Mg$_{8}$Pt$_{2}$Au (Immm) | r2SCAN meta-GGA | Pt 5d PDOS at E$_{F}$ (states/eV/Pt atom): 0.13 | Au 5d PDOS at E$_{F}$ (states/eV/Au atom): 0.047
BaMg$_{9}$Ag$_{2}$ (I4$_{1}$/amd) | r2SCAN meta-GGA | Ba 5d PDOS at E$_{F}$ (states/eV/Ba atom): 1.30 | Ag 4d PDOS at E$_{F}$ (states/eV/Ag atom): 0.026
Zr$_{6}$FeAu$_{2}$ (P$\bar{6}$2m) | r2SCAN meta-GGA | Zr 4d PDOS at E$_{F}$ (states/eV/Zr atom): 1.13 | Fe 3d PDOS at E$_{F}$ (states/eV/Fe atom): 0.76 | Au 5d PDOS at E$_{F}$ (states/eV/Au atom): 0.13
La7GeN5 (Cmcm) | r2SCAN meta-GGA | La 5d PDOS at E$_{F}$ (states/eV/La atom): 0.44 | La 4f PDOS at E$_{F}$ (states/eV/La atom): 0.046 | Ge 4s PDOS at E$_{F}$ (states/eV/Ge atom): 0.007 | Ge 4p PDOS at E$_{F}$ (states/eV/Ge atom): 0.30 | N 2p PDOS at E$_{F}$ (states/eV/N atom): 0.037